## Ag₅F₃Br₂ (space group C2/m, #12)
DFT (PBEsol) results
remark: without LO-TO splitting
highest phonon wavenumber at q = 0 (without LO–TO splitting): 243 cm⁻¹

## Pd₇Au₅ (space group C2/m, #12)
DFT (PBEsol) results
remark: without LO-TO splitting
highest phonon wavenumber at q = 0 (without LO–TO splitting): 201 cm⁻¹

## Ta₅W₄Zn (space group P4/mmm, #123)
SevenNet-l3i5 (machine-learned potential) results
remark: without LO-TO splitting
highest phonon wavenumber at q = 0 (without LO–TO splitting): 190 cm⁻¹

## Ti₄Fe₅Al (space group P4/mmm, #123)
EAM (force field) results
remark: without LO-TO splitting
highest phonon wavenumber at q = 0 (without LO–TO splitting): 270 cm⁻¹

## HfZrAsP (space group R3m)
DFT (PBEsol) results
remark: without LO-TO splitting
highest phonon wavenumber at q = 0 (without LO–TO splitting): 389 cm⁻¹

## HfZrMo (space group I4mm, #107)
DFT (PBEsol) results
remark: without LO-TO splitting
highest phonon wavenumber at q = 0 (without LO–TO splitting): 187 cm⁻¹

## TaWCN (space group P6̄m2, #187)
DFT (PBEsol) results
remark: without LO-TO splitting
highest phonon wavenumber at q = 0 (without LO–TO splitting): 743 cm⁻¹

## VW₄Si₁₀ (space group Fmmm, #69)
DFT (PBEsol) results
remark: without LO-TO splitting
highest phonon wavenumber at q = 0 (without LO–TO splitting): 444 cm⁻¹

## Hf₂IrAl₃ (space group P6₃/mmc, #194)
PET-OMat-S (machine-learned potential) results
remark: without LO-TO splitting
highest phonon wavenumber at q = 0 (without LO–TO splitting): 484 cm⁻¹

## ScIrGa₂ (space group P2₁/m, #11)
DFT (PBEsol) results
remark: without LO-TO splitting
highest phonon wavenumber at q = 0 (without LO–TO splitting): 235 cm⁻¹

## Fr₂PdH₆ (space group Fm3̄m, #225)
PET-MAD-S 1.6 (machine-learned potential) results
remark: without LO-TO splitting
highest phonon wavenumber at q = 0 (without LO–TO splitting): 2061 cm⁻¹

## In2GaAlS6 (space group C2/c)
DFT (PBEsol) results
remark: without LO-TO splitting
highest phonon wavenumber at q = 0 (without LO–TO splitting): 476 cm⁻¹

## ZrInTe (space group I4/mmm, #139)
MACE-MPA-0 (machine-learned potential) results
remark: without LO-TO splitting
highest phonon wavenumber at q = 0 (without LO–TO splitting): 176 cm⁻¹

## Ni2AuSn (space group I4/mmm)
DFT (PBEsol) results
remark: without LO-TO splitting
highest phonon wavenumber at q = 0 (without LO–TO splitting): 220 cm⁻¹

## ordered PdGe₀.₅Si₀.₅ (space group P4mm, #99)
PET-MAD-S 1.6 (machine-learned potential) results
remark: without LO-TO splitting
highest phonon wavenumber at q = 0 (without LO–TO splitting): 315 cm⁻¹

## Mo5Ag (space group C2/m)
PET-MAD-S 1.6 (machine-learned potential) results
remark: without LO-TO splitting
highest phonon wavenumber at q = 0 (without LO–TO splitting): 261 cm⁻¹

## Ni₄Au₂Sn₇ (space group C2/m, #12)
DFT (PBEsol) results
remark: without LO-TO splitting
highest phonon wavenumber at q = 0 (without LO–TO splitting): 231 cm⁻¹

## BaCdOS (space group P63mc)
DFT (PBEsol) results
remark: without LO-TO splitting
highest phonon wavenumber at q = 0 (without LO–TO splitting): 513 cm⁻¹

## ordered SrPtGa₀.₅Al₀.₅ (space group Ibam, #72)
PET-OMAD-S (machine-learned potential) results
remark: without LO-TO splitting
highest phonon wavenumber at q = 0 (without LO–TO splitting): 311 cm⁻¹

## HgZn2Se3 (space group Cc)
PET-OMat-S (machine-learned potential) results
remark: without LO-TO splitting
highest phonon wavenumber at q = 0 (without LO–TO splitting): 206 cm⁻¹

## LaIn₃Bi₂ (space group C2/c, #15)
DFT (PBEsol) results
remark: without LO-TO splitting
highest phonon wavenumber at q = 0 (without LO–TO splitting): 128 cm⁻¹

## V₃W₃N₄ (space group P4mm, #99)
PET-MAD-S 1.6 (machine-learned potential) results
remark: without LO-TO splitting
highest phonon wavenumber at q = 0 (without LO–TO splitting): 645 cm⁻¹

## Cs4PtO4 (space group I4/m)
SevenNet-l3i5 (machine-learned potential) results
remark: without LO-TO splitting
highest phonon wavenumber at q = 0 (without LO–TO splitting): 576 cm⁻¹

## Cs₂PbBr₄ (space group C2/m, #12)
DFT (PBEsol) results
remark: without LO-TO splitting
highest phonon wavenumber at q = 0 (without LO–TO splitting): 125 cm⁻¹

## Y₂RuNi (space group P4/mmm, #123)
SevenNet-0 (machine-learned potential) results
remark: without LO-TO splitting
highest phonon wavenumber at q = 0 (without LO–TO splitting): 212 cm⁻¹

## Co2Pt2Ni3 (space group R3m)
SevenNet-l3i5 (machine-learned potential) results
remark: without LO-TO splitting
highest phonon wavenumber at q = 0 (without LO–TO splitting): 313 cm⁻¹

## CaNiGa4 (space group Pmma)
PET-OMat-S (machine-learned potential) results
remark: without LO-TO splitting
highest phonon wavenumber at q = 0 (without LO–TO splitting): 297 cm⁻¹

## BaYCuSe₃ (space group P2₁/m, #11)
DFT (PBEsol) results
remark: without LO-TO splitting
highest phonon wavenumber at q = 0 (without LO–TO splitting): 208 cm⁻¹

## Hf₃Cr₂N₅ (space group I4/mmm, #139)
DFT (PBEsol) results
remark: without LO-TO splitting
highest phonon wavenumber at q = 0 (without LO–TO splitting): 712 cm⁻¹

## AuSn₂Bi (space group R3̄m, #166)
DFT (PBEsol) results
remark: without LO-TO splitting
highest phonon wavenumber at q = 0 (without LO–TO splitting): 118 cm⁻¹

## VNi₈ (space group I4/mmm, #139)
MEAM (force field) results
remark: without LO-TO splitting
highest phonon wavenumber at q = 0 (without LO–TO splitting): 407 cm⁻¹

## Sr₆Pt₂Au (space group P3̄1m, #162)
DFT (PBEsol) results
remark: without LO-TO splitting
highest phonon wavenumber at q = 0 (without LO–TO splitting): 142 cm⁻¹